{"formula": "NiCu2Zn", "sg": "#123", "xc": "isotropic Eliashberg theory in r²SCAN", "superconducting temperature by isotropic Eliashberg theory in r2SCAN, with any correction for spin-orbit coupling [K]": 0.0}
{"formula": "Ag7Cd", "sg": "#225", "xc": "isotropic Eliashberg theory in r²SCAN", "superconducting temperature by isotropic Eliashberg theory in r2SCAN, with any correction for spin-orbit coupling [K]": 0.0}